First-principles data

GaSc₃InN₅ (Imm2) was studied in PET-OMAD-S (machine-learned potential), where its V/N equals 11 Å^3/atom.

Li₂MgSnSe₄ (I4̄) was studied in LDA, where its V/N equals 24 Å^3/atom.

B3P2Sb (Imm2) was studied in r2SCAN, where its V/N equals 14 Å^3/atom.

Within PBEsol, Pt₅Ag (Cmmm) is found to have a V/N of 15 Å^3/atom.

InAl₃N₃As (Pm) was studied in r2SCAN, where its V/N equals 14 Å^3/atom.

Cs₂Li₄AsSb (Pmm2) was studied in HSEsol+SOC, where its V/N equals 28 Å^3/atom.

Sr₂CuAl (R3m) was studied in HSE06, where its V/N equals 35 Å^3/atom.

AgCu₂I₄ (P4̄2m) ((001) biaxial strain, ε = +1.2%) was studied in HSE06, where its V/N equals 33 Å^3/atom.